DFT results

anti-bixbyite Mg<sub>3</sub>P<sub>2</sub> (100) on a tetragonal BaO<sub>2</sub> (001) substrate was studied in r2SCAN+rVV10, where its separation work equals 0.530 J m⁻², its minimum interfacial distance equals 1.90 Å and its interface dipole Δ equals 0.539 eV.

Within r2SCAN+rVV10, P-3m1 TiTe2(0001) on Fm-3m Xe(111) (remark: this method failed a lab check: work of separation) is found to have a separation work of 0.153 J m⁻².